Simulation summary

crystal  symmetry  system  theory  remark  equilibrium E_a for diffusion via vacancies, from the ground-state site [eV]
Ru  P63/mmc  dissolved Hf  DFT (r2SCAN)  this method missed its lab check on differences between solutes  4.75
Rh  Fm-3m  Co impurity  optB86b-vdW on r2SCAN geometries  the same calculation in r2SCAN missed its lab check on differences between solutes  3.63
Ti  P63/mmc  Mo impurity  PBEsol on r2SCAN geometries  the same calculation in r2SCAN missed its lab check on differences between solutes; this route is in doubt  2.45
Ta  Im-3m  Al impurity  DFT (r2SCAN)  this method missed its lab check on differences between solutes  3.72
Zr  P63/mmc  Ag impurity  DFT (r2SCAN)  this method missed its lab check on differences between solutes  3.05
Mo  Im-3m  dissolved Al  optB86b-vdW on r2SCAN geometries  the same calculation in r2SCAN missed its lab check on differences between solutes  4.16
Cu  Fm-3m  dissolved Mo  DFT (r2SCAN)  this method missed its lab check on differences between solutes  1.96
Nb  Im-3m  W impurity  optB86b-vdW on r2SCAN geometries  the same calculation in r2SCAN missed its lab check on differences between solutes  4.10
W  Im-3m  Al impurity  optB86b-vdW on r2SCAN geometries  the same calculation in r2SCAN missed its lab check on differences between solutes  5.02
Hf  P63/mmc  dissolved Ru  DFT (r2SCAN)  this method missed its lab check on differences between solutes  3.21
Os  P63/mmc  dissolved Al  RPBE on r2SCAN geometries  the same calculation in r2SCAN missed its lab check on differences between solutes  5.57